Calculated properties

Formula; Symmetry; Theory; Remark; ΔH_mix relative to MgO (Fm-3m) and CuO (Fm-3m) [meV per atom]
cubic MgCu3O4; #221; r2SCAN-L; doubtful: the cell and its end members may not have kept one structure; -18.91